Calculated properties

With r2SCAN ΔSCF on HSE06 geometries, we obtain for an O atom (bonded to 3 Al at 1.80 to 1.87 Å; 2.6 Å from the defect's centre; 2.8 Å into the amorphous Al2O3 from the interface at the Si face (0001) of 4H-SiC) at interstitial H (charge -1; 2.8 Å into the amorphous Al2O3 from the interface at the Si face (0001) of 4H-SiC) in a stack of Al₂O₃ film on (0001)-oriented 4H-SiC (remark: atoms' shifts narrowly missed their lab check; one small model of the interface; includes a wider rearrangement of the stack; atoms move off their sites) an O 1s BE shift (reference: mean peak position inside the amorphous Al₂O₃, defect absent) of -1.54 eV. Calculations on an O atom (bonded to 1 Si at 1.59 Å and 1 Ga at 1.79 Å with an angle of 129°; 3.7 Å from the defect's centre; 0.9 Å into the amorphous SiO2 from the interface at the Ga face (0001) of GaN) at an N vacancy with added F (charge 0; 0.2 Å into the GaN from the interface at the Ga face (0001) of GaN) in a stack of SiO₂/GaN (polar faces) with HSE06 ΔSCF (remark: atoms' shifts narrowly missed their lab check; one small model of the interface) yield an O 1s BE shift (reference: mean peak position inside the amorphous SiO₂, defect absent) of -1.48 eV. Calculations on an O atom (neighbours In at 2.02 Å (which has 4 O), In at 2.08 Å (5 O), In at 2.32 Å (6 O), In at 2.44 Å (6 O); 2.48 Å from the defect) at an O vacancy (charge +2; the missing O was bonded to 3 In; nearest metals In at 2.3 Å, In at 2.3 Å, In at 2.4 Å, Zn at 3.1 Å and In at 3.6 Å) in amorphous ternary oxide containing indium and zinc in a mole ratio of 2 to 1 with r2SCAN ΔSCF (remark: not checked against measurements; a learned potential made the glass; without the cell's charged background, about 0.2 eV higher per unit of positive charge) yield a XPS chemical shift ΔEb of the O 1s level relative to its mean in the defect-free film of 0.75 eV. Calculations on an O atom (neighbours Ga at 1.80 Å (which has 4 O), In at 2.08 Å (5 O), In at 2.11 Å (6 O)) in amorphous In-Ga-Zn-O (In:Ga:Zn = 4:1:1) (defect-free, quenched sample 5) with HSE06 ΔSCF on r2SCAN geometries (remark: not checked against measurements; a learned potential made the glass) yield a XPS chemical shift ΔEb of the O 1s level relative to its mean in the defect-free film of 0.27 eV. With HSE06 ΔSCF on r2SCAN geometries, we obtain for an O atom (neighbours Ga at 1.86 Å (which has 4 O), In at 2.09 Å (5 O), In at 2.19 Å (6 O); 2.49 Å from the defect) at interstitial H (charge -1; as H on metal; nearest metals Zn at 1.6 Å, In at 1.9 Å, Ga at 2.5 Å, Ga at 3.0 Å and Ga at 3.4 Å) in amorphous In-Ga-Zn oxide (In:Ga:Zn = 1:1:2) (remark: not checked against measurements; a learned potential made the glass; usually not the lowest form at this charge; includes a lasting rearrangement of the glass; without the cell's charged background, about 0.2 eV higher per unit of positive charge) a XPS chemical shift ΔEb of the O 1s level relative to its mean in the defect-free film of -0.43 eV. Calculations on an O atom (bonded to 2 Si at 1.64 to 1.65 Å with an angle of 133°; 1.5 Å from the defect's centre; 0.9 Å into the amorphous SiO2 from the interface at the Si face (0001) of 4H-SiC) at an O vacancy with added H (charge -1; 1.6 Å into the amorphous SiO2 from the interface at the Si face (0001) of 4H-SiC) in a stack of N-incorporated SiO₂ on the polar surfaces of 4H-SiC with HSE06 ΔSCF (remark: atoms' shifts narrowly missed their lab check; one small model of the interface; a lower structure may be missing) yield an O 1s BE shift (reference: mean peak position inside the amorphous SiO₂, defect absent) of -1.32 eV. Calculations on an O atom (bonded to 2 Si at 1.69 to 1.74 Å, 1 Hf at 2.58 Å and 1 Zr at 2.61 Å; 3.3 Å from the defect's centre; 0.3 Å into the amorphous SiO2 from the interface) at an O vacancy with added Cl (charge +3; 0.5 Å into the amorphous SiO2 from the interface) in a stack of orthorhombic Hf₀.₅Zr₀.₅O₂(100) film on an amorphous SiO₂ substrate with HSE06 ΔSCF (remark: atoms' shifts narrowly missed their lab check; one small model of the interface; the alloy is an ordered stand-in; includes this model's interface dipole) yield an O 1s XPS shift relative to the mean line of pristine orthorhombic Hf₀.₅Zr₀.₅O₂ of 3.18 eV. Calculations on an O atom (neighbours Ga at 1.84 Å (which has 4 O), Zn at 1.91 Å (4 O), Ga at 1.94 Å (5 O)) in amorphous Ga-Zn oxide (Ga:Zn = 1:2) (defect-free, quenched sample 4) with HSE06 ΔSCF on r2SCAN geometries (remark: not checked against measurements; a learned potential made the glass) yield a XPS chemical shift ΔEb of the O 1s level relative to its mean in the defect-free film of -0.12 eV. With HSE06 ΔSCF on r2SCAN geometries, we obtain for an O atom (of a hydroxyl; neighbours Ga at 1.99 Å (which has 5 O), Ga at 1.99 Å (4 O), Ga at 2.03 Å (5 O); H at 0.998 Å; 1.0 Å from the defect) at an O vacancy with two H 4.2 and 7.2 Å away (charge +2; as one H on metal and a hydroxyl; the missing O was bonded to 3 Ga; the metals nearest to the vacant site are Ga at 1.9 Å, Ga at 2.2 Å, Ga at 2.3 Å, Ga at 3.0 Å and Ga at 3.0 Å) in amorphous ternary oxide containing indium and gallium in a mole ratio of 1 to 5 (remark: a learned potential made the glass; without the cell's charged background, about 0.2 eV higher per unit of positive charge) a XPS chemical shift ΔEb of the O 1s level relative to its mean in the defect-free film of 2.07 eV. Calculations on an O atom (of a hydroxyl; neighbours Ga at 1.84 Å (which has 4 O), Zn at 2.05 Å (4 O); H at 0.981 Å; 0.98 Å from the defect) at interstitial H (charge +1; as a hydroxyl; nearest metals Ga at 2.4 Å, Zn at 2.5 Å, Ga at 3.1 Å, Ga at 3.2 Å and Ga at 3.3 Å) in amorphous In-Ga-Zn-O (In:Ga:Zn = 1:4:1) with LAK ΔSCF on r2SCAN geometries (remark: a learned potential made the glass; includes a lasting rearrangement of the glass; without the cell's charged background, about 0.2 eV higher per unit of positive charge) yield a XPS chemical shift ΔEb of the O 1s level relative to its mean in the defect-free film of 1.70 eV. With r2SCAN ΔSCF on HSE06 geometries, we obtain for an O atom (bonded to 2 Ga at 1.85 to 1.86 Å and 1 In at 2.20 Å; 2.5 Å from the defect's centre; 2.4 Å into the amorphous InGaZnO4 from the interface) at an O vacancy with 2 N in place of 2 O beside it (charge +2; 1.1 Å into the amorphous InGaZnO4 from the interface) in a stack of amorphous SiO2 on amorphous InGaZnO4 (remark: atoms' shifts narrowly missed their lab check; one small model of the interface; includes a wider rearrangement of the stack; an unsure alignment) an O 1s BE shift (reference: mean peak position inside the amorphous InGaZnO₄, defect absent) of 0.84 eV. Calculations on an O atom (neighbours Ga at 1.81 Å (which has 4 O), Zn at 1.93 Å (4 O), Zn at 1.98 Å (5 O); 3.11 Å from the defect) at an O vacancy holding one H (charge -1; as H on metal; the missing O was bonded to 2 Ga and 1 Zn; nearest metals Zn at 1.7 Å, Ga at 1.9 Å, Zn at 2.5 Å, Zn at 3.0 Å and Ga at 3.1 Å) in amorphous Ga-Zn oxide (Ga:Zn = 1:1) with LAK ΔSCF on r2SCAN geometries (remark: not checked against measurements; a learned potential made the glass; metals trap two of the electrons; includes a lasting rearrangement of the glass; without the cell's charged background, about 0.2 eV higher per unit of positive charge) yield a XPS chemical shift ΔEb of the O 1s level relative to its mean in the defect-free film of -0.63 eV. Calculations on the Ti(Hf)–Y(Hf) pair in HfSiO₄ (I4₁/amd) (charge -1, atom: O with 1 Si at 1.61 Å, 1 Ti at 2.09 Å and 1 Y at 2.22 Å, 2.1 Å from the defect) with r2SCAN ΔSCF (remark: such values missed their lab check) yield an O 1s binding energy shift with respect to the pristine bulk of -0.76 eV, an initial-state O 1s binding-energy shift with respect to the pristine crystal of -0.56 eV and a core-hole screening component of the oxygen 1s XPS chemical shift vs. the defect-free crystal of -0.20 eV. Calculations on an O atom (in a molecule with no bond to the surface; bonded to H and P; donating an H bond to O; one of 2 alike) of intact adsorbed BuPO3H2 on α-cristobalite SiO₂ (101) with a trimethylsiloxy grafting density of 2.4 nm⁻² and a surface OH density of 2.4 nm⁻² (coverage 0.61 per nm²) with HSE06 ΔSCF on r2SCAN+rVV10 geometries (remark: not checked against measurements; one of several forms of this termination) yield a core-level O 1s binding-energy shift (relative to O bonded to H and P in gaseous BuPO3H2) of -1.68 eV. Calculations on an O atom (of a hydroxyl; neighbours Ga at 1.82 Å (which has 4 O), Ga at 2.04 Å (4 O); H at 0.979 Å; 0.98 Å from the defect) at interstitial H (charge -1; as a hydroxyl; nearest metals Ga at 2.4 Å, Ga at 2.6 Å, Ga at 3.0 Å, Ga at 3.4 Å and Ga at 3.4 Å) in amorphous Ga₂O₃ with r2SCAN ΔSCF (remark: a learned potential made the glass; metals trap two of the electrons; includes a lasting rearrangement of the glass; without the cell's charged background, about 0.2 eV higher per unit of positive charge) yield a XPS chemical shift ΔEb of the O 1s level relative to its mean in the defect-free film of 1.00 eV. With r2SCAN ΔSCF on HSE06 geometries, we obtain for an O atom (bonded to 2 Al at 1.77 to 1.87 Å and 1 In at 2.16 Å; 2.4 Å from the defect's centre; 0.6 Å into the amorphous Al2O3 from the interface) at an O vacancy (charge 0; 0.4 Å into the amorphous Al2O3 from the interface) in a stack of a-Al₂O₃ on a-In₃GaZn₂O₈ (remark: atoms' shifts narrowly missed their lab check; one small model of the interface) an O 1s BE shift (reference: mean peak position inside the amorphous Al₂O₃, defect absent) of -0.09 eV. With HSE06 ΔSCF on r2SCAN geometries, we obtain for an O atom (neighbours Ga at 1.90 Å (which has 3 O), Zn at 1.91 Å (4 O), In at 2.12 Å (5 O); 2.48 Å from the defect) at an O vacancy holding one H (charge -1; as H on metal; the missing O was bonded to 1 In, 1 Ga and 1 Zn; nearest metals Ga at 1.5 Å, In at 1.8 Å, Zn at 2.1 Å, In at 3.6 Å and In at 3.6 Å) in amorphous In-Ga-Zn-O (In:Ga:Zn = 2:1:1) (remark: not checked against measurements; a learned potential made the glass; it may ionize in a larger cell; metals trap two of the electrons, and in HSE06 such forms are almost never as stable as charge +1; without the cell's charged background, about 0.2 eV higher per unit of positive charge) a XPS chemical shift ΔEb of the O 1s level relative to its mean in the defect-free film of -0.73 eV. Calculations on an O atom (bonded to 2 Si at 1.61 to 1.62 Å with an angle of 136°; 3.6 Å from the defect's centre; 0.3 Å into the Si from the interface) at B on Si's site with added H (charge 0; 3.5 Å into the Si from the interface) in a stack of SiO₂/Si(001) with HSE06 ΔSCF (remark: atoms' shifts narrowly missed their lab check; one small model of the interface; includes this model's interface dipole) yield an O 1s BE shift (reference: mean peak position inside the amorphous SiO₂, defect absent) of -0.88 eV. Calculations on the La(Zr)–Nb(Zr) pair in monoclinic ZrO₂ (charge 0, atom: O with 1 Nb at 1.94 Å and 2 Zr at 2.15 to 2.21 Å, 1.9 Å from the defect) with HSE06 ΔSCF on r2SCAN geometries (remark: such values missed their lab check) yield an oxygen 1s core-electron binding energy minus its value at the same site in the defect-free lattice of 0.46 eV and an O 1s core-level binding energy shift relative to the average over O sites in the perfect crystal of 0.21 eV. Calculations on an O atom (bonded to H and C, and to Y of the surface) of intact adsorbed HCOOH on bare bixbyite Y2O3(111) (coverage 0.52 per nm²) with HSE06 ΔSCF on r2SCAN+rVV10 geometries (remark: not checked against measurements; at best metastable, as a reacted form is lower) yield an O 1s core-electron binding energy shift (ΔCEBE) relative to the O with bonded neighbours H and C in HCOOH vapour of -3.31 eV. Calculations on an O atom (bonded to 2 Ta at 1.90 to 2.05 Å with an angle of 130°; 1.8 Å from the defect's centre; 3.2 Å into the amorphous Ta2O5 from the electrode's outer plane) at an O vacancy (1.9 Å into the amorphous Ta2O5 from the electrode's outer plane) in a stack of amorphous Ta2O5 between TiN(001) electrodes with 5.2 more O per nm² with r2SCAN ΔSCF (remark: atoms' shifts narrowly missed their lab check; one small model of the interface; a lower structure may be missing) yield a defect-induced shift in the O 1s binding energy of the same atom of 0.54 eV. With PBEsol ΔSCF on HSE06 geometries, we obtain for an O atom (bonded to 1 H at 0.96 Å, 2 Zn at 1.96 to 2.07 Å and 1 In at 2.21 Å; bonded to the added H; 2.9 Å into the amorphous InGaZn4O7 from the interface) at Mg on Zn's site with added H (charge +1; 2.2 Å into the amorphous InGaZn4O7 from the interface) in a stack of a-Al₂O₃ on a-InGaZn₄O₇ (remark: atoms' shifts narrowly missed their lab check; one small model of the interface) a defect-induced shift in the O 1s binding energy of the same atom of 2.03 eV, a contribution of initial-state effects to the oxygen 1s XPS shift compared with the same atom without the defect of 1.16 eV and a final-state term of ΔEB(O 1s) relative to the same atom in the defect-free model of 0.87 eV. Calculations on an O atom (bonded to 1 Si at 1.62 Å and 2 Al at 1.81 to 2.09 Å; 3.1 Å from the defect's centre; 3.1 Å into the amorphous Al2SiO5 from the interface at the Ga face (0001) of GaN) at a Ga dangling bond (backed by three N) with added OH (charge 0; 0.2 Å into the amorphous Al2SiO5 from the interface at the Ga face (0001) of GaN) in a stack of Al₂SiO₅ on (0001)-oriented GaN with HSE06 ΔSCF (remark: atoms' shifts narrowly missed their lab check; one small model of the interface) yield an O 1s BE shift (reference: mean peak position inside the amorphous Al₂SiO₅, defect absent) of -0.06 eV. Calculations on an O atom (of a hydroxyl; neighbours Ga at 1.86 Å (which has 4 O), Zn at 1.97 Å (4 O); H at 1.018 Å; 1.02 Å from the defect) at interstitial H (charge +1; as a hydroxyl; nearest metals Ga at 2.2 Å, Zn at 2.3 Å, Zn at 2.3 Å, Zn at 2.7 Å and Zn at 2.8 Å) in amorphous In-Ga-Zn-O (In:Ga:Zn = 1:3:6) with HSE06 ΔSCF on r2SCAN geometries (remark: a learned potential made the glass; includes a lasting rearrangement of the glass; without the cell's charged background, about 0.2 eV higher per unit of positive charge) yield a XPS chemical shift ΔEb of the O 1s level relative to its mean in the defect-free film of 1.18 eV. Calculations on an O atom (neighbours Ga at 2.00 Å (which has 4 O), In at 2.15 Å (5 O), In at 2.24 Å (6 O), In at 2.39 Å (6 O); 2.19 Å from the defect) at an O vacancy (charge +2; the missing O was bonded to 1 In and 3 Ga; nearest metals Ga at 2.2 Å, Ga at 2.3 Å, Ga at 2.3 Å, In at 2.7 Å and Ga at 3.0 Å) in amorphous In-Ga oxide (In:Ga = 1:1) with LAK ΔSCF on r2SCAN geometries (remark: not checked against measurements; a learned potential made the glass; without the cell's charged background, about 0.2 eV higher per unit of positive charge) yield a XPS chemical shift ΔEb of the O 1s level relative to its mean in the defect-free film of 0.23 eV. Calculations on an O atom (of a hydroxyl; neighbours Zn at 1.94 Å (which has 4 O), In at 2.06 Å (6 O); H at 0.999 Å; 1.0 Å from the defect) at interstitial H (charge +1; as a hydroxyl; nearest metals Zn at 2.3 Å, Zn at 2.5 Å, In at 2.6 Å, In at 2.9 Å and Zn at 2.9 Å) in amorphous ternary oxide containing indium and zinc in a mole ratio of 1 to 3 with LAK ΔSCF on r2SCAN geometries (remark: a learned potential made the glass; includes a lasting rearrangement of the glass; without the cell's charged background, about 0.2 eV higher per unit of positive charge) yield a XPS chemical shift ΔEb of the O 1s level relative to its mean in the defect-free film of 0.95 eV. With PBEsol ΔSCF on HSE06 geometries, we obtain for an O atom (bonded to 3 Al at 1.76 to 2.09 Å; 2.2 Å from the defect's centre; 3.4 Å into the amorphous Al2O3 from the interface) at an O vacancy (charge 0; 1.2 Å into the amorphous Al2O3 from the interface) in a stack of a-Al₂O₃ on a-InGa₃Zn₂O₈ (remark: atoms' shifts narrowly missed their lab check; one small model of the interface; includes a wider rearrangement of the stack; atoms move off their sites) an O 1s BE shift (reference: mean peak position inside the amorphous Al₂O₃, defect absent) of -0.87 eV, an initial-state O 1s CLS vs. the mean line of the defect-free a-Al₂O₃ interior of -0.13 eV and an O 1s binding energy shift arising from final-state effects, relative to the average line inside the amorphous Al₂O₃ in the absence of the defect of -0.74 eV. With HSE06 ΔSCF on r2SCAN geometries, we obtain for an O atom (neighbours Ga at 1.85 Å (which has 4 O), Ga at 1.87 Å (4 O), Ga at 1.97 Å (5 O)) (the lower in initial-state shift of 2 such) in amorphous Ga-Zn oxide (Ga:Zn = 2:1) (defect-free, quenched sample 3) (remark: not checked against measurements; a learned potential made the glass) a XPS chemical shift ΔEb of the O 1s level relative to its mean in the defect-free film of 0.29 eV. Calculations on an O atom (bonded to 2 Si at 1.65 to 1.66 Å and 1 Zr at 2.37 Å; 3.6 Å from the defect's centre; 0.7 Å into the amorphous SiO2 from the interface) at interstitial H (charge +1; 0.9 Å into the amorphous ZrO2 from the interface) in a stack of a-ZrO₂ on a-SiO₂ with r2SCAN ΔSCF on HSE06 geometries (remark: atoms' shifts narrowly missed their lab check; one small model of the interface; includes a wider rearrangement of the stack; includes this model's interface dipole) yield an O 1s BE shift (reference: mean peak position inside the amorphous ZrO₂, defect absent) of 2.42 eV. Calculations on Si on La's site next to a vacancy of O in hexagonal La2O3 (P-3m1) (charge +3, on the O site with 6 La at 2.73 Å and the O site with 4 La at 2.37 to 2.45 Å, atom: O with 1 Si at 1.66 Å and 3 La at 2.57 to 3.16 Å, 1.7 Å from the defect) with r2SCAN ΔSCF (remark: such values missed their lab check) yield an oxygen 1s core-electron binding energy minus its value at the same site in the defect-free lattice of 1.37 eV, an O 1s core-level binding energy shift relative to the average over O sites in the perfect crystal of 1.50 eV, an O 1s initial-state CLS vs. the equivalent site in defect-free bulk of 0.82 eV and a final-state relaxation contribution to the O 1s BE shift from the perfect-lattice value at the same site of 0.55 eV. With HSE06 ΔSCF on r2SCAN geometries, we obtain for the Ba(Hf)–S(O) pair in baddeleyite-type HfO₂ (charge 0, on the O site with 3 Hf at 2.04 to 2.14 Å, atom: O with 2 Hf at 1.99 to 2.02 Å and 1 Ba at 2.62 Å, 2.6 Å from the defect) (remark: such values missed their lab check) an oxygen 1s core-electron binding energy minus its value at the same site in the defect-free lattice of -0.80 eV and an O 1s core-level binding energy shift relative to the average over O sites in the perfect crystal of -1.05 eV. With r2SCAN ΔSCF, we obtain for an O atom (neighbours Ga at 1.85 Å (which has 4 O), Zn at 2.04 Å (4 O), In at 2.07 Å (5 O); 1.38 Å from the defect) at an O vacancy (charge +2; the missing O was bonded to 2 In and 1 Ga; nearest metals Ga at 2.0 Å, In at 2.4 Å, In at 2.4 Å, Zn at 3.1 Å and Ga at 3.3 Å) in amorphous In-Ga-Zn-O (In:Ga:Zn = 2:1:2) (remark: not checked against measurements; a learned potential made the glass; without the cell's charged background, about 0.2 eV higher per unit of positive charge) a XPS chemical shift ΔEb of the O 1s level relative to its mean in the defect-free film of 0.92 eV.